| Formula | Space group | Theory | Bulk modulus [GPa] |
|---|---|---|---|
| TaZrMoS6 | P3m1 | rVV10 | 51 |
| trigonal K2RhO2F | P-3m1 | PET-OMat-S (machine-learned potential) | 82 |
| Sr4La2AlInO2 | I4/mmm | PBEsol | 53 |
| triclinic In5SnBi3Te | P1 | MACE-MPA-0+D3(BJ) (machine-learned potential) | 37 |
| monoclinic GaB3Sb2As2 | Cm | PET-OMAD-S (machine-learned potential) | 95 |
| tetragonal Cu2NiAl3 | P4/mmm | PBEsol | 145 |
| Mg7HgO8 | Pmmm | PBEsol | 154 |
| monoclinic ordered ZnSe0.25S0.5Te0.25 | Cm | PET-MAD-S 1.6 (machine-learned potential) | 62 |
| cubic ordered Ti3Al0.5Ga0.5C | Fm-3m | PBEsol | 165 |
| rhombohedral ordered In0.6Ga0.4As0.4Sb0.6 | R3m | PBEsol | 51 |
| orthorhombic Ba2Ir2RhAuB4 | C222 | HSE06 | 101 |
| tetragonal CdHg2SeTe2 | I-4m2 | PET-OMAD-S (machine-learned potential) | 43 |
| MgCd4S2Se3 | R3m | HSE06 | 53 |
| Sr2TeI2 | P-3m1 | PET-MAD-S 1.6+D3(BJ) (machine-learned potential) | 17 |
| triclinic H2InBr5 | P1 | rVV10 | 10 |
| trigonal BiTeF | P3m1 | SevenNet-l3i5+D3(BJ) (machine-learned potential) | 38 |